DFT results

amorphous HfO2 on amorphous InGa3Zn2O8, added N atom (bonded to 1 Ga at 1.87 Å and 2 Hf at 1.98 to 2.06 Å; 0.8 Å into the amorphous HfO2 from the interface) at an O vacancy with 2 N in place of 2 O beside it (charge 0; 0.2 Å into the amorphous InGa3Zn2O8 from the interface) in a stack / hybrid DFT (HSE06) (remark: one small model of the interface; includes a wider rearrangement of the stack; atoms move off their sites) / ground-state N partial charge from intrinsic atomic orbitals -0.88 e
Si3N4 on polar-face GaN, N atom (bonded to 4 Si at 1.75 to 1.93 Å; 2.1 Å from the defect's centre; 4.2 Å into the amorphous Si3N4 from the interface at the N face (000-1) of GaN) at an N vacancy (charge +1; 4.0 Å into the amorphous Si3N4 from the interface at the N face (000-1) of GaN) in a stack / hybrid DFT (HSE06) (remark: one small model of the interface) / ground-state N partial charge from intrinsic atomic orbitals -1.02 e
amorphous Al2O3 on amorphous InGaZnO4, added N atom (bonded to 2 O at 1.29 to 1.34 Å and 1 Ga at 1.96 Å; 3.4 Å into the amorphous InGaZnO4 from the interface) at an O vacancy with added N (charge +4; spin moment 1 μB; 3.4 Å into the amorphous InGaZnO4 from the interface) in a stack / hybrid DFT (HSE06) (remark: one small model of the interface; includes a wider rearrangement of the stack; an unsure alignment; atoms move off their sites; the defect has rebonded away from its first site) / ground-state N partial charge from intrinsic atomic orbitals 0.15 e